Computed values

When the Sc3Ti3N5(01-18) surface (R3m) is calculated with r2SCAN, the surface energy per unit area is 1.80 J/m^2.
When Ca2MnZr3O9 (P-3) is calculated with r2SCAN, the bulk elastic modulus is 143 GPa.
We ran r2SCAN+rVV10 on the (211) surface of NiRhAs (P4/nmm) (no spin) and found that its surface energy per unit area is 1.90 J/m^2.
We ran r2SCAN on Ag2Hg2SiTeSe2S2 (C2) and found that its volume per atom is 25.9 Å³/atom.
We ran r2SCAN+rVV10 on Cs2GaReN4 (I-4) and found that its density is 6.32 g/cm^3, its E_hull (compound itself excluded from the hull) is 37 meV per atom and its cohesion energy is 4.51 eV atom⁻¹.
We ran r2SCAN+rVV10 on Zr3C2 (P-3m1) (no spin) and found that its density is 6.33 g/cm^3, its cohesion energy is 7.53 eV atom⁻¹ and its density of states at the Fermi energy is 0.487 per eV per atom.
When a neutral O vacancy in CuZn2Al3O8 (R-3m) is calculated with r2SCAN, the change in total supercell magnetisation on introducing a vacancy is 0.52 μ_B.
When ZrTeO5 (P2_1/c) is calculated with HSE06, the theoretical energy gap is 4.23 eV.
When Ag3S (P-31m) is calculated with r2SCAN+rVV10, the bulk elastic modulus is 82 GPa.
When Ti4O5 (I4/m) is calculated with PBEsol, the formation energy is -2.84 eV atom⁻¹.
When the Ba2SrMg2Cu2P4(10-13) surface (P-3m1) is calculated with r2SCAN, the surface energy per unit area is 0.68 J/m^2.
We ran SCAN on Sc3O (P-3m1) and found that its density is 3.39 g/cm^3 and its density of states at the Fermi energy is 0.50 per eV per atom.
When YFe3Co2 (P6/mmm) is calculated with r2SCAN, the magnetic moment is 1.80 μB per atom.
When Hg10GeTcSe4S8 (Pc) is calculated with r2SCAN+rVV10, the formation energy is -0.12 eV atom⁻¹.
We ran r2SCAN+rVV10 on ThSb3N (P2_1/m) and found that its bulk elastic modulus is 69 GPa.
When Pt3GaGe5 (Pmn21) is calculated with r2SCAN, the formation energy is -0.33 eV atom⁻¹.